Computed values

When interstitial C in RuSi (Pm-3m) (under 1 bar each of CH4 and H2, if no compound forms) is calculated with r²SCAN+rVV10 on rescaled r²SCAN geometries (remark: not checked against measurements), the log₁₀ solubility of C (C/host atomic ratio) at 100 °C is -54.3, the log₁₀ solubility of C (C/host atomic ratio) at 400 °C is -27.8 and the log₁₀ solubility of C (C/host atomic ratio) at 800 °C is -15.2.